DFT results

## Ba<sub>2</sub>IrZnN (barium iridium zinc nitride) (space group P4/mmm)
SevenNet-l3i5 (machine-learned potential) results
ΔH<sub>f</sub>: -0.31 eV atom⁻¹

## Sr-Au compound SrAu<sub>3</sub> (space group R-3m)
HSE results
remark: doubtful: it includes the strain energy of another functional's geometry
ΔH<sub>f</sub>: -0.50 eV atom⁻¹

## CuPt-ordered In2AsSb (space group R3m)
SG4 results
ΔH<sub>f</sub>: -0.06 eV atom⁻¹

## YLa<sub>2</sub>C<sub>3</sub>O<sub>9</sub>F<sub>3</sub> (space group Amm2)
SevenNet-0 (machine-learned potential) results
ΔH<sub>f</sub>: -2.73 eV atom⁻¹

## Y-Au-Zn compound Y<sub>2</sub>AuZn (space group Pm)
HSE results
ΔH<sub>f</sub>: -0.64 eV atom⁻¹

## Co-Cu-Ga compound CoCuGa<sub>2</sub> (space group I-4m2)
LDA results
ΔH<sub>f</sub>: -0.21 eV atom⁻¹

## zinc molybdenum oxide (space group I4<sub>1</sub>/a)
GGA-PBEsol results
ΔH<sub>f</sub>: -1.75 eV atom⁻¹
lab value: ZnMoO4 (P-1): formation enthalpy = -1139.7 kJ/mol

## Ag<sub>2</sub>InF<sub>5</sub> (silver indium fluoride) (space group Immm)
GGA-PBEsol results
ΔH<sub>f</sub>: -1.66 eV atom⁻¹

## Cu2Ta3 (space group P-3m1)
MACE-MPA-0 (machine-learned potential) results
ΔH<sub>f</sub>: 0.45 eV atom⁻¹

## ordered Sn<sub>0.25</sub>Ge<sub>0.75</sub>Se (space group Pm)
LDA results
remark: doubtful: it includes the strain energy of another functional's geometry
ΔH<sub>f</sub>: -0.25 eV atom⁻¹

## Ag-Au-Sn compound Ag<sub>3</sub>Au<sub>2</sub>Sn (space group C2)
r2SCAN+SOC results
ΔH<sub>f</sub>: -0.03 eV atom⁻¹

## NbRhNi2 (space group P4/mmm)
SevenNet-l3i5 (machine-learned potential) results
ΔH<sub>f</sub>: -0.33 eV atom⁻¹